Simulation summary

[DD-PBE0 on HSE06 geometries] wurtzite GaN (P63mc), Ca on Ga's site next to F on N's site, charge 0, spin 1/2, about C1 symmetry, nucleus: Ca with 1 F at 2.18 Å and 3 N at 2.21 to 2.24 Å, part of the defect, 3.12 Å from the atom with the most spin (remark: this charge is never the stable one): CQ(⁴³Ca) = -1.88 MHz, Voronoi spin population of the atom = 0.077 electrons